- AlNi (space group Pm3̄m), O at a vacancy of Ni near Ni on Al's site: r²SCAN (remark: not checked against measurements) formation energy relative to that of off-center O on Al's site -1.24 eV